At the r2SCAN+rVV10 level, the Ca_Pt defect in rhombohedral PtTe in R3̄m (7.14% Ca) shows a cell parameter a of 4.013 Å, a unit-cell parameter c of 20.35 Å, an average distance from the dopant site to its 6 nearest neighbors of 2.976 Å and a relative change in volume per atom of 3.062 %.
According to DFT (LDA), tetragonal IrRh₅Pt₄ in P4/mmm has a density of electronic states g(E) within roughly 0.4 eV on either side of the Fermi level of 1.507 states/eV per atom.
According to DFT-PBEsol, monoclinic Nb₂TeS₂ in Cm has a density of electronic states g(E) within roughly 0.4 eV on either side of the Fermi level of 0.385 states/eV per atom.
At the DFT (LDA) level, trigonal MgHg₂ZnTe₄ in P3m1 shows a theoretical HOMO-LUMO gap of 0.168 eV.
According to hybrid DFT (HSE06), the (100) surface of VGeSb in P4/nmm (5.4 Å film) (remark: doubtful) has an E_vac − EF of 4.32 eV.
At the PET-OMAD-S (machine-learned potential) level, monoclinic Ba₅Ga₂Bi₅ in C2/m shows a lowest optical-branch frequency at the BZ center (negative for an imaginary mode) of 33.74 cm^-1.
According to HSE06+D3(BJ), rhombohedral Sn₃TiTe₈ in R3̄m (remark: doubtful: it includes the strain energy of another functional's geometry) has an E_form of -0.25 eV per atom.
At the DFT-PBEsol level, Ru substituting for Mn in PtMn in P4/mmm (1 in 16) (remark: doubtful: the run may have ended in a false, metastable or unconverged electronic or spin state) shows a density of electronic states g(E) within roughly 0.4 eV on either side of the Fermi level of 0.705 states/eV per atom.